At the HSE06@PBE level, alpha-CsO4Re [#141] shows a calculated E_g^dir of 5.852 eV.

According to PET-OMat-S (machine-learned potential), Cd2S2TeZn [#156] has a lowest zone-center optical phonon frequency (negative if imaginary) of 33.57 cm⁻¹.